DFT results

ScHfNi in Pnma by DFT (PBEsol) -> V/N 18.0 Å^3/atom
ordered Ga0.6Al0.4P0.6Sb0.4 in Imm2 by HSE06 hybrid DFT -> V/N 23.5 Å^3/atom
BaCuBSe3 in C2/m by PET-OMat-S (machine-learned potential) -> V/N 25.8 Å^3/atom
LaPd2Sn2 in C2/m by DFT (PBEsol) -> V/N 22.5 Å^3/atom
ordered Mg0.6Zn0.2Hg0.2S0.2Te0.8 in Cm by DFT (PBEsol) -> V/N 30.3 Å^3/atom
ZrTi5C6 in C2/m by PET-MAD-S 1.6 (machine-learned potential) -> V/N 10.7 Å^3/atom
SrZn2Sn2 in P21/m by PET-OMat-S (machine-learned potential) -> V/N 25.0 Å^3/atom
In2PSb in P-3m1 by r2SCAN meta-GGA -> V/N 24.4 Å^3/atom
LuPtSn in P-62m by PET-OMat-S (machine-learned potential) -> V/N 21.2 Å^3/atom
ordered Ba0.5Ca0.5As0.5P0.5 in P3m1 by HSE12 -> V/N 30.1 Å^3/atom
ordered In0.6Ga0.4P0.4As0.6 in Cm by r²SCAN+D3(BJ)-ATM -> V/N 24.7 Å^3/atom
AlPSiS in P3m1 by PET-OMat-S+D3(BJ) (machine-learned potential) -> V/N 20.3 Å^3/atom
ScZrAl in I4mm by DFT (PBEsol) -> V/N 20.3 Å^3/atom
CaZn2GaSi in I-4m2 by r²SCAN+SOC -> V/N 18.2 Å^3/atom
NiAgCu5 in I4mm by EAM (force field) -> V/N 12.7 Å^3/atom
Au3Cu4 in Fmmm by DFT (PBEsol) (remark: doubtful: it relaxed to a cell whose proportions differ from the given one's by over 8%) -> V/N 13.8 Å^3/atom
LaZnGa3 in I-4m2 by BEEF-vdW -> V/N 20.6 Å^3/atom
Mn3FeCo10 in Pm by r2SCAN meta-GGA (remark: doubtful) -> V/N 11.5 Å^3/atom
ordered TiS1.5Se0.5 in Pm by rev-vdW-DF2 -> V/N 19.5 Å^3/atom
PtPdNi2SiGe3 in Pm by r2SCAN meta-GGA -> V/N 14.5 Å^3/atom
L12 ScIr3 in Pm-3m by r2SCAN meta-GGA -> V/N 15.1 Å^3/atom
rock-salt CeO by GAM -> V/N 16.8 Å^3/atom
LaPd2Ga2 in P4/nmm by DFT (PBEsol) -> V/N 19.2 Å^3/atom
VPd2Au2 in I4/mmm by DFT (PBEsol) -> V/N 15.2 Å^3/atom
BeCdSi2P4 in I-4 by PET-OMat-S+D3(BJ) (machine-learned potential) -> V/N 18.5 Å^3/atom
SrMg2PtIn in I4mm by r2SCAN meta-GGA -> V/N 24.7 Å^3/atom
Ni3Ag3Al2 in Pmm2 by DFT (PBEsol) -> V/N 13.6 Å^3/atom
Cu3Pd3Au6In4 in Fmmm by r2SCAN meta-GGA -> V/N 16.7 Å^3/atom
Pt4S6TeSe in Cm by r²SCAN+D3(BJ) -> V/N 19.7 Å^3/atom
Mg3Y2Co2 in Cmmm by PET-OMat-S (machine-learned potential) -> V/N 21.7 Å^3/atom
Hf3NbC2Si2 in P3m1 by DFT (PBEsol) -> V/N 14.7 Å^3/atom
CaPt3Al2 in P6/mmm by DFT (PBEsol) -> V/N 17.4 Å^3/atom